We ran transition-state theory with Eckart tunneling on CCSD(T)//ωB97X-D3(BJ) on the protolytic ligand substitution of HfCl4(g) with CH3C(O)OH(g) that produces Hf(CH3C(O)O)Cl3(g) and releases HCl(g) (remark: the same calculation in ωB97M-V missed its lab check on rates; overstated, as the saddle lies below the reactants; its basis overbinds saddles with such heavy atoms, so the barrier is probably too low) and found that its log10(k∞/cm³ molecule⁻¹ s⁻¹) at 100 °C is -13.3, its log10(k∞/cm³ molecule⁻¹ s⁻¹) at 200 °C is -13.5, its log10(k∞/cm³ molecule⁻¹ s⁻¹) at 300 °C is -13.6 and its log10(k∞/cm³ molecule⁻¹ s⁻¹) at 400 °C is -13.7.
When the gas-phase abstraction reaction of MoOCl3 with SiCl3 to give MoOCl2 and SiCl4 is calculated with transition-state theory with Eckart tunneling on PBE0-D3(BJ)//ωB97X-D3(BJ) (remark: not checked against measurements; overstated, as the saddle lies below the reactants), the log10(k∞/cm³ molecule⁻¹ s⁻¹) at 100 °C is -9.9, the log10(k∞/cm³ molecule⁻¹ s⁻¹) at 200 °C is -10.9, the log10(k∞/cm³ molecule⁻¹ s⁻¹) at 300 °C is -11.8 and the log10(k∞/cm³ molecule⁻¹ s⁻¹) at 400 °C is -12.4.
When a Si_{C}-O_{i} pair in 4H-silicon carbide (4H polytype, charge -1, spin 1/2, on the hexagonal site of C, about Cs symmetry, nucleus: Si with 1 O at 1.82 Å, 3 C at 1.89 to 1.90 Å and 1 Si at 2.24 Å, 2.24 Å from the atom with the most spin) is calculated with HSE06 (remark: this charge is never the stable one), the Voronoi spin population of the atom is 0.163 electrons, the s contribution to the site's PAW-sphere spin magnetisation is 0.009 electrons, the p-projected spin magnetization within the atom's PAW sphere is 0.063 electrons and the d contribution to the site's PAW-sphere spin magnetisation is 0.015 electrons.
When single Sr atom on suspended single-layer 1T-HfSe2 with one V_Se in the top face is calculated with r2SCAN+rVV10 (remark: this method missed its lab check), the E_bind at the most favourable binding site, free-atom reference, positive when bound is 3.39 eV, the ΔE at the most stable site vs. bulk Sr is -1.41 eV and the energy of the most strongly bound site measured from the adatom state on the pristine sheet is 0.07 eV.
We ran r2SCAN on an O atom (of a hydroxyl; neighbours Ga at 1.99 Å (which has 4 O), In at 2.25 Å (5 O), In at 2.30 Å (6 O); H at 1.025 Å; 1.02 Å from the defect) at interstitial H (charge -1; as a hydroxyl; nearest metals In at 2.6 Å, In at 2.7 Å, Ga at 2.7 Å, In at 2.8 Å and In at 3.0 Å) in amorphous mixed oxide of indium, gallium and zinc in the atomic proportions 2:1:2 (remark: such values missed their lab check; a learned potential made the glass; it may ionize in a larger cell; metals trap two of the electrons, and in HSE06 such forms are almost never as stable as charge +1; includes a lasting rearrangement of the glass) and found that its ¹⁷O quadrupole coupling constant (C_Q) is -3.19 MHz and its quadrupole asymmetry parameter η is 0.80.
When a shorted capacitor of polar (Pca21) HfO2 (001) between W(110) electrodes (8 cation planes thick, bcc W strained to fit the film, abrupt single-domain model, polarization counted from cubic fluorite, with 1 O added for each outermost cation at its top interface, polarized toward the top interface) is calculated with TASK on r2SCAN+rVV10 geometries (remark: not checked against measurements), the out-of-plane E-field in the film (negative if depolarizing) is 0.2 MV/cm.
We ran TASK on a V_O–Al complex (2 Al in place of 2 Hf adjacent to the vacancy) near the HfO2/SiO2 interface (both amorphous) (1.2 Å into the amorphous HfO2 from interface 1) (remark: one site in one model; the glass itself may hold the carrier; a nearby site is lower; a lower state of another sort isn't counted; includes a wider rearrangement of the stack; the same calculation in HSE06 missed its lab check) and found that its thermodynamic charge-state transition energy (0/-2) measured from the valence band top of amorphous HfO2 is 5.20 eV.
When O interstitial in 1:3:2 (In:Ga:Zn) amorphous In-Ga-Zn oxide (Fermi level at the conduction band minimum, against ½O2) is calculated with HSE06 (remark: a learned potential made the glass; not checked against measurements, and a related check on crystals missed), the SD of E_form over sites (charge state -2) is 0.40 eV.